## a P vacancy near the interface of Al2O3 on In-terminated InP(001), 8.0 Å into the InP from interface 1, the upper cation-terminated (001) face of InP against Al2O3, at a site bonded to 4 In
DFT-HSE06 results
remark: one site in one model; this method missed its lab check
isotropic In-115 hyperfine coupling constant of the atom with the largest spin density, charge state 0: 3035.4 MHz